| crystal | symmetry | system | functional | remark | result |
|---|---|---|---|---|---|
| Pt(111)/w-AlN(0001)/Pt(111) capacitor in short circuit | - | 8 cation planes thick, fcc Pt strained to fit the film, abrupt single-domain model, with 1/3 N removed for each outermost cation at its top interface, polarized toward the top interface | RPBE on r²SCAN+rVV10 geometries | the same calculation in HSE06 missed its lab check; an electrode reconstructed | electron barrier Φ_e at the interface with negative bound polarization charge 2.98 eV; electron Schottky barrier height with polarization pointing toward the interface 1.15 eV; p-type SBH (polarization away from the interface) 1.30 eV; hole injection barrier at the electrode to which the polarization points 3.13 eV |
| HfZrO4 | Pc | Y on Zr's site next to interstitial H, net spin 1 μB at charge -1 and 0 μB at charge -2, in a metastable form at charge -1 | DD-r²SCAN | one charge is never the lowest (negative U) | (1-/2-) CTL above the VBM 2.81 eV; (1-/2-) CTL below the CBM 3.52 eV |
| NbB2 | No. 191 | vacancy-mediated Mn diffusion, on the Nb sublattice, in a pair with one Nb vacancy | optB86b-vdW on r²SCAN geometries | not checked against measurements | solute–vacancy binding energy (positive = attractive) 0.00 eV |
| Ge(001)-(2×1), bare except at the reaction site | - | reaction BCl2* → BCl* + Cl* (decomposition of an adsorbed fragment; the group's Cl moves to a surface Ge atom that is three or more bonds from its site, and its B atom bonds to a surface Ge atom that is bonded to its site) at neighbouring atoms of two dimers in one row (Ge-BCl2 and Ge-Cl), surface supercell of 2.56 nm² | transition-state theory on r²SCAN+rVV10 | this method missed its lab check on barriers | log k (base 10, s⁻¹), 300 °C 4.3; log k (base 10, s⁻¹), 400 °C 5.5; log k (base 10, s⁻¹), 500 °C 6.4 |
| the aqueous oxidation of the Si-Sb bond of SiH2(OH)-SbH2 (a cluster model of antimony-doped silicon) by ClO⁻ | - | 3 further explicit waters, etchant at 1 mol/L, one-step oxidation | LC-ωPBE-D3(BJ)/SMD//B3LYP-D4 | this method missed its lab check; only the oxidant's O transfer was searched, and its Cl transfer may be much faster | effective activation Gibbs energy at 25 °C (maximum rise above the lowest preceding minimum, reactants included) 43.9 kJ mol⁻¹; log10 of the Eyring rate constant per bond (s⁻¹) at 25 °C and 1 M etchant 5.1 |
| oxygen vacancy in amorphous In–Zn–O (In:Zn = 1:2) | - | average of all samples | HISS | a learned potential made the glass; not checked against measurements; some of its traps are shallow in r2SCAN, and may ionise in a larger cell | trap depth below E_C of the (+2/0) level, with the energetically preferred site taken for each charge -0.15 eV |
| bare Cu(100) | - | O atom (bonded to H, and to 4 Cu of the surface) of intact adsorbed OH, coverage 0.99 per nm² | r²SCAN ΔSCF on r²SCAN+rVV10 geometries | not checked against measurements | shift in O 1s core ionisation energy (binding energy plus adsorbate-free surface work function) relative to oxygen attached to 2 H in H2O gas -3.91 eV; oxygen 1s chemical shift (initial-state part, relative to oxygen bonded to 2 H in H2O vapour, after adding the work function of the surface without adsorbates) 1.22 eV; final-state (FS) term of the O 1s CLS (ref. O bound to 2 H in H2O gas, adsorbate-free surface WF added) -5.13 eV |
| amorphous indium gallium zinc oxide with an atomic ratio of In:Ga:Zn = 2:1:1 | - | O atom (bonded to 3 In; 3.47 Å from the defect) at an O vacancy with one H 2.6 Å away (charge -1; as H on metal; the missing O was bonded to 2 In and 2 Zn; the metals nearest to the vacant site are Zn at 1.6 Å, In at 1.9 Å, In at 2.1 Å, Zn at 2.5 Å and Zn at 3.5 Å) | HSE06 on r²SCAN geometries | such values missed their lab check; a learned potential made the glass; metals trap two of the electrons, and in HSE06 such forms are almost never as stable as charge +1 | nuclear quadrupole coupling constant C_Q of ¹⁷O 4.51 MHz |
| anatase (TiO2) | - | point defect Ni_Ti, spin magnetic moments of 0 and 1 μB in charge states 0 and -1, respectively | HISS | the same atoms are lower as another defect | mass-weighted lattice relaxation ΔQ between the 0 and -1 charge states 1.41 amu^½ Å; maximum atomic displacement between charge states 0 and -1 0.11 Å |
| aqueous HF etching step breaking the Si-O bond of Si(OH)3-OSi(CH3)3 (silylated oxide or low-k film cluster model) | - | extra explicit waters: 3, etchant: 1 M, mechanism: associative | PBE0-D3(BJ)/SMD//B3LYP-D4 | this method missed its lab check; the change with temperature is unreliable | log10 of the Eyring rate constant per bond (s⁻¹) at 80 °C and 1 M etchant 1.8 |
| HfC | No. 225 | diffusion of interstitial Sb | DFT-r2SCAN | not checked against measurements | migration energy for three-dimensional diffusion 4.60 eV; transition-state solution energy of Sb, highest saddle, vs. elemental bulk Sb 14.31 eV; E_int − E_min, with E_int for the true interstitial and E_min for the lowest-energy form, on a host site 3.00 eV; migration barrier for purely interstitial diffusion, without occupying a host lattice site 1.60 eV |
| unfunctionalized MgO(100) | - | ordered monolayer of the carboxylic acid C13H26O2 (R-COOH → RCOO* + H*, R = dodecyl, H* on a surface anion) | rev-vdW-DF2 | not checked against measurements; a small difference, which magnifies errors | incremental reaction energy per added molecule (3.25 → 3.79 nm⁻², negative if exothermic) -2.4 eV; incremental reaction energy per added molecule (3.79 → 4.55 nm⁻², negative if exothermic) -2.9 eV |
| aqueous scission of the Si-Si bond in SiF2-Si by HF together with H3O⁺ on the edge of a 10-atom silicon cage terminated with H, a cluster model of Si (100) | - | reactants plus 3 explicit H2O, preformed etchant complex conc. 1 M, associative mechanism | ωB97M-V/SMD//B3LYP-D4 | this method missed its lab check; B3LYP-D4 and ωB97M-V disagree, so the saddle may be misplaced | effective activation Gibbs energy at 25 °C (maximum rise above the lowest preceding minimum, reactants included) 93.1 kJ mol⁻¹; log10 k (Eyring, per bond, k in s⁻¹, 25 °C, 1 M preassociated etchant) -3.5 |
| (V_N + F) near the interface of GaN(0001) with overlying Al2O3 | - | 6.2 Å deep in GaN, interface 2, N-face (000-1) GaN/Al2O3 | HISS | one site in one model; not checked against measurements | energy of reaction for passivation, with the atomic chemical potential fixed by F2 molecules and E_F at the centre of the GaN band gap (negative if energy is released) -4.58 eV; reaction energy for defect + HF → passivated defect + 1/2 H2 (negative if exothermic), Fermi level at midgap of GaN -1.54 eV |
| α-quartz GeO2 | - | diffusion of the Cl_O-V_O complex, path: the lowest for long-range travel along one line, charge +3 | DFT-HSE06 | the pair may not be bound; a rival form or path lies close; depends on the cell's size; not checked against measurements | minimum eigenvalue of ΔP_ij = P_ij(saddle) − ⟨P_ij(ground state)⟩, averaged over orientations, P being the elastic dipole tensor (positive for expansion) -23.4 eV; middle eigenvalue of ΔP = P_saddle − ⟨P_ground state⟩, with ⟨ ⟩ the average over orientations (positive for lattice expansion) 0.6 eV; largest eigenvalue of ΔP_ij = P_ij(saddle) − ⟨P_ij(ground state)⟩ averaged over orientations (positive for lattice expansion) 5.8 eV |
| wurtzite AlN | - | Ti_Al-H_i complex, total spin moment of 1 μB in the +1 charge state and 0 μB in the 0 charge state, with a metastable structure in the 0 charge state | HSE06 + one-dimensional multiphonon theory | one charge is never the lowest (negative U); a lower electronic state was found; such values missed their lab check badly, and real capture can be far faster | direct multiphonon electron capture cross-section at 300 K, charge state +1 5.9e-14 cm²; direct multiphonon electron capture cross-section at 150 K, charge state +1 1.2e-13 cm²; direct multiphonon electron capture cross-section at 450 K, charge state +1 3.7e-14 cm²; direct multiphonon electron capture coefficient at 300 K for the defect in charge state +1 1.3e-06 cm³/s; apparent activation energy for thermally activated electron capture, from σ_n(T) near 300 K, capture at charge +1 -0.03 eV |
| In-Ga-O in the amorphous phase (In:Ga at. ratio 1:2) | - | O atom (bonded to 1 In and 2 Ga; 1.80 Å from the defect) at interstitial H (charge +1; as a hydroxyl; nearest metals Ga at 2.4 Å, Ga at 2.5 Å, In at 2.5 Å, Ga at 2.6 Å and In at 2.8 Å) | LAK on r²SCAN geometries | such values missed their lab check; a learned potential made the glass; the sign means little, as η is near 1 | nuclear quadrupole coupling constant C_Q of ¹⁷O 3.53 MHz |
| amorphous indium gallium zinc oxide with an atomic ratio of In:Ga:Zn = 2:3:1 | - | O atom (bonded to 2 In and 1 Zn; 2.88 Å from the defect) at an O vacancy (charge +2; the missing O was bonded to 2 Ga and 1 Zn; nearest metals Ga at 2.0 Å, Zn at 2.1 Å, Zn at 2.7 Å, Ga at 3.2 Å and Ga at 3.2 Å) | DFT-r2SCAN | not checked against measurements; a learned potential made the glass; includes a lasting rearrangement of the glass; without the cell's charged background, about 0.2 eV higher per unit of positive charge; with the core hole its sign may differ | initial-state O 1s core-level shift (CLS) from the mean O binding energy in the defect-free film -0.29 eV; defect-induced initial-state shift in the O 1s binding energy of the same atom 0.27 eV |
| the reaction SiH3N(CH3)2* → N(CH3)2* + SiH3* on Ru/Si-terminated CsCl-type RuSi(110) precovered with 12.3 O per nm² | - | 0.97 nm² cell | rev-vdW-DF2 | this method missed its lab check on clean surfaces' barriers; the surface itself rearranges; counts from the reactant's rearranged layer; the top may be too high, as its layer is in a higher form than the reactant's; the search may have missed a lower arrangement of the layer; may include a further rebuilding of the surface; it binds differently on the clean surface | transition-state energy relative to that on the clean surface, both referenced to the gas phase 2.54 eV |
| orthorhombic Sb2S3 | - | point defect Cd_Sb, Wyckoff position 4c, coordinated by 6 S at an average distance of 2.84 Å, most favourable growth conditions, Δμ_Cd = -1.57 eV and Δμ_Sb = -0.8 eV relative to the elemental phases | r²SCAN+rVV10 with HSE06 band edges | not checked against measurements | defect formation energy at the valence band maximum (q = +1) 0.28 eV; defect formation energy at the valence band maximum (q = -1) 1.23 eV; formation energy for E_F in the middle of the band gap 0.31 eV |
| pristine Al(111) after an uptake of 10.9 H atoms nm⁻² | - | recoil ejection of AlH from the surface, kick along the outward surface normal applied to AlH as a unit, 3 Al-Al and 3 Al-H surface bonds, Al 1.58 Å beneath the topmost atom, 0.83 nm² supercell, T = 0 K | DFT-r2SCAN | - | avg. Bader charge (bonded H neighbors, pre-kick) -0.82 e |
| reaction Hf(cyclo[CCHCHCHCH])CpCl* → HfCpCl* + cyclo[CCHCHCHCH]* on Hf/N-terminated HfN(100) | - | - | optB88-vdW//rev-vdW-DF2 | this method puts whole depositions too far uphill | reaction energy with each species adsorbed separately 0.74 eV |
| CH3CHCHC* → CH2CHCHC* + H* on Ir(100) | - | - | harmonic transition-state theory on optB88-vdW//rev-vdW-DF2 | the same calculation in rev-vdW-DF2 missed its lab check on barriers | log₁₀ of the forward rate constant k_f (s⁻¹) at 200 °C 6.9; log₁₀ of the forward rate constant k_f (s⁻¹) at 300 °C 7.9; log₁₀ of the forward rate constant k_f (s⁻¹) at 400 °C 8.6; log10 k_b (s⁻¹ per site, unit coverages) at 300 °C 5.8 |
| TiC | Fm-3m | Bi migration by the vacancy mechanism, on Ti's site, paired with a vacancy of Ti | DFT-r2SCAN | this method missed its lab check; a lower path may be missing | Q at fixed vacancy concentration 2.44 eV |